{"formula": "hafnium niobium indium carbide HfNbInC", "sg": "P-3m1, trigonal", "xc": "HISS", "DOS within ~0.2 eV of EF [states/eV per atom]": 0.187}
{"formula": "InSSe2Y", "sg": "Cc, monoclinic", "xc": "r2SCAN meta-GGA", "crystal density [g/cm3]": 4.944, "mean nearest-neighbor separation [angstrom]": 2.627, "lattice constant a [angstrom]": 12.26, "cell parameter along the b axis [angstrom]": 6.906, "unit-cell parameter c [angstrom]": 7.352, "lattice angle β of the conventional cell [°]": 121.8}